First-principles data

formula & space group & case & functional & remark & result \\
\hline
wurtzite zinc(II) oxide & - & point defect P$_{\mathrm{O}}$, 1 × 10²⁰ cm⁻³ neutral defects, each with 1 unpaired spin & r²SCAN + T-matrix and Boltzmann transport & this method missed its lab check; leaves out scattering by the defect's spin or reorientation; the change in the bonds probably reaches beyond the atoms calculated; the longest shear waves are probably too slow & average rate of phonon scattering by defects at 0.5 THz from bond-stiffness changes alone 0.30 ns⁻¹; average rate of phonon scattering by defects at 1 THz from bond-stiffness changes alone 3.8 ns⁻¹ \\
Rh (metallic rhodium) & No. 225 & point defect C$_{\mathrm{i}}$, in equilibrium with CH$_4$ and H$_2$ at 1 bar each, compound phases excluded & r2SCAN & this method missed its lab check on heats of solution & log₁₀ solubility of C (C/host atomic ratio) at 100 °C -20.8; log₁₀ solubility of C (C/host atomic ratio) at 400 °C -9.2; log₁₀ solubility of C (C/host atomic ratio) at 800 °C -3.6 \\
a-TiO$_2$ with a surface OH coverage of 4.1 per nm² & - & reaction O-H* + HfCl4 → O-HfCl3* + HCl at a full inhibitor layer of 3-hexyne (bound by hexyne + H* → C6H11*; 2.7 per nm²), less one molecule per cell,, surface cell area 1.46 nm², p = 10 Pa & transition-state theory on rev-vdW-DF2//r²SCAN+rVV10 & not checked against measurements; an unconfirmed saddle; one patch of a glass that a learned potential made; with estimated vibrations & activation energy of the reaction from the adsorbed state, from the local Arrhenius slope at 250 °C 0.84 eV; log10 of the forward rate constant from the adsorbed state (s⁻¹) at 250 °C 5.1; log10 of the reactive uptake coefficient at 250 °C 0.0 \\
+2 charge state of the peroxide created when holes self-trap in amorphous 3:1:1 In-Ga-Zn oxide & - & on atoms within a few Å of an O site at the top of the valence band, originally bonded to Zn at 1.87 Å, Ga at 1.92 Å, In at 2.03 Å, Fermi level at the conduction band minimum, against the perfect film & DD-PBE0 & a learned potential made the glass; not checked against measurements, and a related check on crystals missed; one site in one model & formation energy of the defect in the +2 charge state 2.81 eV \\
MoOBr$_3$ on C-precovered Mo(110) (8.9 C/nm²) & - & lateral cell area: 1.12 nm² & rev-vdW-DF2 & the surface itself rearranges; an adsorbed state may be short-lived; the layer has a lower arrangement that the search missed; may include a further rebuilding of the surface & q$_{Bader}$(ads) -1.77 e; work function shift upon adsorption -0.17 eV; top harmonic vibrational frequency of the adsorbed species 457 cm^-1 \\
bare TiN(100) vs. a-SiO$_2$, σ(OH) = 4.1 nm⁻² & - & initial uptake of RuO4 after the inhibitor HCOOH (100 Pa; a layer with a one-molecule gap in each cell wherever it stays), precursor pressure at the surface 10 Pa & transition-state theory on optB88-vdW//r²SCAN+rVV10 (no better than guessing on published processes) & r2SCAN+rVV10 missed its lab check on sticking probabilities; first steps on ideal surfaces, not a film's selectivity; one patch of a glass that a learned potential made; the slab has a lower form; this approach missed its lab check on selectivity; uptake on SiO2 may be too low; uptake on TiN(100) may be too high & log10 of the uptake rate on TiN(100) over that on SiO$_2$ at 150 °C 4.9; log10 of the uptake rate on TiN(100) over that on SiO$_2$ at 250 °C 4.6; log10 of the uptake rate on TiN(100) over that on SiO$_2$ at 350 °C 4.6 \\
gaseous Ru(CO)4(PF3) & - & name: tetracarbonyl(trifluorophosphine)ruthenium & ωB97M-V//ωB97X-D3(BJ) & not checked against measurements & vertical ionization energy 8.44 eV; adiabatic ionisation energy 7.45 eV; adiabatic electron affinity E$_{ea}$ 0.72 eV; VDE (anion) 2.05 eV \\
polar o-ZrO$_2$ with 6.25% of the cations replaced by Si & - & ε = -1% (biaxial), (001) film, Zr$_{30}$Si$_2$O$_{64}$ SQS supercell, uniform P reversal, oxygen moving across the cation planes via a Pbcm structure & r²SCAN+rVV10 & - & mean anion displacement relative to the cations 0.832 Å; path-averaged Z* per anion -2.01 e \\
Ge-substituted wurtzite ZnO (cation-site fraction 4.17%) with compensating cation vacancies (cation-site fraction 4.17%) & - & zero pressure, one Zn$_{44}$Ge$_2$O$_{48}$ SQS, single-domain state & r²SCAN+rVV10 & not checked against measurements & C11 182 GPa; C12 111 GPa; C13 98 GPa; C33 192 GPa; C44 34 GPa \\
near-interfacial V_O defect with one N atom added, a-SiO$_2$ on a-InGaZnO$_4$, model #2 & - & in the amorphous InGaZnO$_4$, 1.2 Å away from interface 1 & TASK & one site in one model; the glass itself may hold the carrier; an unsure charge correction; the same calculation in HSE06 missed its lab check & E(+3/+1) − E$_V$, with E$_V$ of amorphous InGaZnO$_4$ 0.38 eV \\
L12 MgAg$_3$ & No. 221 & r2SCAN-relaxed structure & LAK & - & ρ₀λ product (constant mean free path approximation) 8.62 ×10⁻¹⁶ Ω m² \\
coincidence interface of Mo(110) with TiN(001) & - & 12:10 heterointerface supercell, azimuthal angle 26.2°, misfit strain of -1.9% and -4.1% accommodated in TiN & RPBE & not checked against measurements; an idealized interface; the partner is strained, as a thick film wouldn't be & work of cleaving inside the Mo, leaving its interfacial layer attached 4.33 J/m² \\
amorphous In-Ga-Zn oxide (In:Ga:Zn = 3:2:1) & - & O atom (bonded to 2 In and 1 Zn; 3.36 Å from the defect) at an O vacancy holding one H (charge -1; as H on metal; the missing O was bonded to 2 In and 2 Ga; nearest metals Ga at 2.0 Å, In at 2.1 Å, In at 2.2 Å, Ga at 2.2 Å and In at 3.5 Å) & r2SCAN & such values missed their lab check; a learned potential made the glass; metals trap two of the electrons, and in HSE06 such forms are almost never as stable as charge +1 & ¹⁷O quadrupolar coupling constant C_Q 4.79 MHz; quadrupole asymmetry parameter η 0.44 \\
perovskite SrTiO$_3$ supercell of 4 formula units with 1 Ti replaced by In and another 1 by Ta & - & relaxed to zero stress, lowest-energy configuration sampled, SG P1 & PBEsol & not checked against measurements & wavenumber of the lowest-lying optic mode at the Brillouin-zone centre (20-atom cell, no LO–TO splitting) 36 cm^-1; maximum optical phonon frequency at Γ (20-atom cell, LO–TO splitting neglected) 824 cm^-1 \\
(2×1) Si(100) with Cl on every dimer atom, one each & - & etch step (*Si)SiCl3 → *SiCl + SiCl2(g) (SiCl2 leaving; once the site has reacted with 2 HCl), A = 1.18 nm² per surface cell & ωB97M-V//r²SCAN+rVV10 with a CCSD(T) cluster correction & r2SCAN+rVV10 missed its lab check on desorption; includes the strain of a crowded layer & reaction energy to the separated products 1.37 eV; desorption energy of the product molecule 0.38 eV \\
gaseous BMe(SMe) & - & name: (methanethiolato)(methyl)boron & ωB97M-V//ωB97X-D3(BJ) & not checked against measurements & adiabatic ionisation energy 6.23 eV \\
Ir & Fm-3m & H-O pair (interstitial H and O off-centre on a vacant Ir site), 108-site supercell, 2.13 Å apart, sharing no host neighbours, H beside 2 Ir, O beside 3 Ir & r2SCAN & - & displacement of O from the ideal lattice site 1.17 Å \\
amorphous Si$_3$N$_4$, surface groups: 4.3 NH$_2$/nm² + 4.3 NH/nm² & - & reaction [CH3O3S]* + Hf(NMe2)4 → NMe2* + [CH3O3S]Hf(NMe2)3 (Hf(NMe2)4 = tetrakis(dimethylamido)hafnium) at a full inhibitor layer of methanesulfonic acid (bound by MeSO3H + NH2* → CH3SO3* + NH3; 3.4 per nm²), surface cell area 1.16 nm², p = 10 Pa & transition-state theory on optB88-vdW//r²SCAN+rVV10 & not checked against measurements; a higher saddle may lie on the way; an unconfirmed saddle; its edge-sharing tetrahedra may be unusually reactive; one patch of a glass that a learned potential made; the slab has a lower form; with estimated vibrations & log10(net TOF / s⁻¹) at 150 °C, without competing reactions -39.1; log10(net TOF / s⁻¹) at 250 °C, without competing reactions -32.9; log10(net TOF / s⁻¹) at 350 °C, without competing reactions -28.7 \\
tetragonal (P42/nmc) ZrO2 with Er on 6.25% of the cation sites and compensating vacancies on 1.56% of the O sites & - & clamped to the polar phase's (111) plane at 0% biaxial strain, in its own lowest orientation, one quasi-random Zr30Er2O63 cell & r²SCAN+rVV10 & - & effective coordination number around Er 7.7; mean interatomic distance from Er to its bonded neighbors 2.309 Å; effective coordination number around Zr 6.7; mean interatomic distance from Zr to its bonded neighbors 2.156 Å; effective coordination number around O 3.4; mean interatomic distance from O to its bonded neighbors 2.164 Å \\
bare Ru(0001) surface & - & Cl atom (bonded to 3 Ru of the surface) of the adsorbed product of the step HfCl4 → HfCl3* + Cl*, coverage = 0.99/nm2 & r²SCAN ΔSCF on r²SCAN+rVV10 geometries & not checked against measurements; the product may have lower forms & Cl 2p3/2 binding energy shift relative to Cl bonded to Hf in gas-phase HfCl$_4$ (work function of the adsorbate-free surface added) -2.23 eV; Cl 2p3/2 BE shift, initial-state part (adsorbate-free surface WF added, reference: Cl bonded to Hf in gas-phase HfCl$_4$) 0.87 eV; electronic relaxation part of the work-function-corrected chlorine 2p3/2 XPS shift vs. Cl attached to Hf in HfCl$_4$ vapour (Φ of the adsorbate-free surface added) -3.10 eV \\
clean TiN(100) & - & surface Ti atom (bonded to 5 N, and to P of the adsorbate; 0.1 Å below the adsorbate-free surface's top heavy atom) beside intact adsorbed PH3, coverage = 0.86/nm2 & RPBE ΔSCF on r²SCAN+rVV10 geometries & its lab check passed, but had no case like this & Ti 2p3/2 binding energy shift relative to the substrate peak -0.01 eV \\
Si–Ge bond oxidation by peracetic acid in water (SiHF$_2$–GeH$_3$ cluster model of SiGe) & - & explicit solvation by 3 extra waters, 1 molar etchant, oxidation in more than one elementary step & ωB97M-V/C-PCM//B3LYP-D4 & this method missed its lab check; the change with temperature is unreliable; ωB97M-V's barriers for Ge and SiGe are far above those from measured etch rates & log10 of the Eyring rate constant per bond (s⁻¹) at 80 °C and 1 M etchant 2.4 \\
the reaction Hf(NH2)I4* → Hf(HI)(NH)I3* on Hf/N-terminated HfN(100) & - & - & harmonic transition-state theory on optB88-vdW//rev-vdW-DF2 & the same calculation in rev-vdW-DF2 missed its lab check on barriers; the program warned about an electronic state & 200 °C forward rate constant, log10(k/s⁻¹) -1.2; 300 °C forward rate constant, log10(k/s⁻¹) 1.5; 400 °C forward rate constant, log10(k/s⁻¹) 3.4; log10 k$_b$(300 °C) in s⁻¹, backward reaction 11.7 \\
gas-phase reaction RhCp(CO)(SMe2) → RhCp(SMe2) + CO & - & - & a collision-limit estimate on PBE0-D3(BJ) & not checked against measurements; a ground state's spin is unsure & upper-bound log10 k(p→∞) at 200 °C, with k in s⁻¹ -7.2; upper-bound log10 k(p→∞) at 300 °C, with k in s⁻¹ -2.6; upper-bound log10 k(p→∞) at 400 °C, with k in s⁻¹ 0.7 \\
aqueous cleavage of the Si-O bond of SiF2-O in the ring SiF2O(SiH2O)4 (a cluster model of SiO2) by F⁻ & - & explicit solvation by 3 further H2O, 1 mol dm⁻³ etchant, by an associative mechanism & ωB97M-V/C-PCM//B3LYP-D4 & this method missed its lab check; the change with temperature is unreliable & log10 of the Eyring rate constant per bond (s⁻¹) at 80 °C and 1 M etchant 5.1 \\
bare bixbyite In2O3(111) & - & Cl atom (in ClMoO2; bonded to Mo) of reacted MoO2Cl2 (split into ClMoO2 (on In and O) and Cl (on In)), coverage 0.56 per nm² & r²SCAN ΔSCF on r²SCAN+rVV10 geometries & its lab check passed, but had no case like this; other products may be lower & Cl 2p3/2 binding energy (referenced to the vacuum level of the adsorbate-free surface, calibrated to one measured line) 205.20 eV \\
hydrogenated amorphous silicon carbide (a-SiC:H, 42 at.% H, Si$_{40}$C$_{44}$H$_{60}$ cell) & - & reaction Si-C + H2 → Si-H + H-C of one molecule with one Si-C bond, at one 2.1 Å bond picked for a low product, with the attacked Si bonded to 4 C, and the leaving C to 4 Si at angles of 98°, 109° and 128° to the bond, in the product & r²SCAN+rVV10 & the glass is a bond-switching model & distance between the attacked Si and the leaving C 3.66 Å; separation between the Si under attack and the incoming molecule's attacking H 1.46 Å; distance d(H–H) between the molecule's attacking atom and the atom being transferred 3.26 Å; r(leaving C···transferred H) 1.10 Å \\
amorphous InGaZnO4 of low density (5.24 g/cm³) & - & - & r2SCAN & a learned potential made the glass; sensitive to soft modes & ionic part of the static dielectric constant 6.8 \\
reaction CHF$_2$Br(g) → CF$_2$Br(g) + H(g) & - & - & CCSD(T)//ωB97X-D3(BJ) & not checked against measurements & BDE(0 K) 4.28 eV \\
a-SiO$_2$ with a surface OH coverage of 4.1 per nm² & - & reaction OH* + CF3COOH → O2CCF3* + H2O, slab cell with a surface area of 1.45 nm² & ωB97M-V//r²SCAN+rVV10 with a CCSD(T) cluster correction & r2SCAN+rVV10 missed its lab check on barriers; one patch of a glass that a learned potential made; the slab has a lower form & TS energy relative to separated reactants 0.27 eV \\
bcc W(110) roughened by 0.75 monolayer of its own atoms on random lattice sites & - & mean of 2 samples, 114 Å² surface cell & PBEsol + Boltzmann transport & the same calculation in r2SCAN missed its lab check & non-specularity 1 − p of electron scattering (0 if specular) 0.643; current-direction-averaged slope of film resistivity versus inverse thickness per surface, thick-film limit 8.63 μΩ cm nm; excess resistivity × film thickness per surface, thick-film limit, for current flow along [001] 10.49 μΩ cm nm; excess resistivity × film thickness per surface, thick-film limit, for current flow along [1$\bar{1}$0] 6.77 μΩ cm nm \\
α-In$_2$Se$_3$-like monolayer Ga$_2$Se$_3$ & - & biaxial strain ε = +2%, relaxation started from a polar configuration, tetrahedrally coordinated metal below and octahedrally coordinated metal above & LDA & not checked against measurements & unit cell length a 3.810 Å; height difference h between the uppermost and lowermost atomic planes 6.18 Å; height of the middle anion above the metals' mean 0.385 Å; P_2D (out of plane, positive upward) -10.29 pC/m; out-of-plane electrostatic potential difference Δφ, vacuum above minus below -1.163 V; mean in-plane 2D stress (positive if tensile) 2.42 N/m \\